La2Pt4Al3 [Cmce] | r2SCAN meta-GGA | field gradient's asymmetry (La) 0.43
orthorhombic ZrP$_2$S$_6$ [Fdd2] | r2SCAN+rVV10 and r2SCAN | hole polaron mass 2.9 m_e
Ga(010) on TiO2(100) (rutile structure) | r2SCAN+rVV10 (remark: this method failed a lab check: a work of adhesion's change between two substrates) | work of separation 0.82 J/m² | work of adhesion (at most twice the metal's surface energy) 0.82 J/m²
orthorhombic potassium lanthanum mercury selenide KLaHgSe$_3$ [Cmcm] | r2SCAN+rVV10 | field gradient Vzz (Hg) -18.9 ×10²¹ V/m² | field gradient's asymmetry (Hg) 0.33 | quadrupole coupling size (Hg) 177 MHz | highest NQR line (Hg) 90.2 MHz
monoclinic Ca$_2$Bi$_2$O$_2$Se$_3$ [C2/m] | r2SCAN shifted to the HSE06 gap + spin-orbit coupling | direct absorption at 589 nm 19 per μm
CrNi4 [I4/m] | r2SCAN + spin-orbit coupling | magnetic anisotropy constant -0.52 MJ/m³ | magnetic anisotropy energy -0.17 meV per magnetic atom
NbP(001)/PaN(100) stack | r2SCAN+rVV10 (remark: the work of separation and contact potential missed their lab checks) | work of separation 3.51 J/m² | contact potential 1.95 eV
Hf3Mo2Au [P4/mmm], 197Au Mössbauer spectrum | r2SCAN meta-GGA | quadrupole splitting (Au) -3.01 mm/s | field gradient Vzz (Au) -28.4 ×10²¹ V/m² | field gradient's asymmetry (Au) 0.00
orthorhombic K$_2$NiI$_2$Br$_2$ [Fmmm] | r2SCAN+U+rVV10 | distance to the next valence band of its spin 0.16 eV
monoclinic magnesium tantalum nitride Mg$_2$TaN$_3$ [C2/m], substitutional Tm on the Mg site, site 4g at 0 0.34 0, in the growth that favours it most | r2SCAN with HSE06 band edges (remark: further charges may be stable) | formation energy with Fermi level in mid gap -0.49 eV
tetragonal Zr-Cr-Pd compound Zr$_2$CrPd [P4/mmm] | r2SCAN meta-GGA | mean spins with what they induce (Cr) 1.23 μB
triclinic C$_8$H$_{16}$Cl$_2$CuHg$_2$N$_8$ [P$\bar{1}$] | r2SCAN+rVV10 | quadrupole coupling size (Hg) 778 MHz | highest NQR line (Hg) 391 MHz
hexagonal W$_2$SeS$_3$ [P$\bar{6}$m2], holes | HSE06 + spin-orbit coupling | highest power factor over relaxation time (with a coefficient of at least 100 microvolt per K, 600 K) 4.4 ×10¹⁰ W/(m K² s) | highest power factor over relaxation time (with a coefficient of at least 100 microvolt per K, 900 K) 13 ×10¹⁰ W/(m K² s)
orthorhombic Eu-Yb-Pd-Pb compound EuYbPd$_2$Pb$_4$ [Amm2] | r2SCAN meta-GGA | states at Fermi level with spin-orbit coupling 0.74 per eV per atom
AgMn(IO3)4 [P-1] | r2SCAN + spin-orbit coupling | orbital moments (spins along [0.04 1 0.52], Mn) -0.003 μB
monoclinic Ag$_2$SiF$_6$ [C2/m] | r2SCAN meta-GGA | rms displacement along one axis at 298 K (Ag) 0.169 Å | rms displacement along one axis at 298 K (Si) 0.135 Å | rms displacement along one axis at 298 K (F) 0.191 Å